With r2SCAN meta-GGA, we obtain for ZrCoGa2 (Cmcm) a lattice constant a of 4.019 Å, a lattice constant b of 9.485 Å, a lattice constant c of 6.373 Å, a density of 7.918 g/cm³ and a mean distance to the nearest neighbour of 2.485 Å.

With SCAN+rVV10, we obtain for NaLiZnS2 (I-4m2, No. 119) an energy of formation of -1.21 eV/atom.